β-Si3N4(0001) with 6.0 NH2 and 6.0 NH per nm², N atom (in F4H2NW; bonded to 2 H and W) of the adsorbed product of the step N-WF5* + NH3 → N-WF4(NH2)* + HF (earlier: WF6 binds at N-H and loses F as HF), coverage 0.67 per nm²; r²SCAN+rVV10 (remark: the product may have lower forms); N-H bond distance: 1.01 Å; N-W bond distance: 1.94 Å; height along the surface normal, measured from the adsorbate-free slab's topmost heavy atom: 2.6 Å
surface of dried amorphous SiO2, with exposed Si atoms under strain and 1.4 free OH per square nanometre, N atom (bonded to H, N and C) of intact adsorbed benzotriazole, θ = 0.69 nm⁻²; r²SCAN+rVV10 (remark: one small patch, and a learned potential made the glass; the surface is metastable, as it has a lower form); N-H bond distance: 1.01 Å; N-N bond distance: 1.33 Å; N-C bond distance: 1.37 Å; height along the surface normal, measured from the adsorbate-free slab's topmost heavy atom: 1.9 Å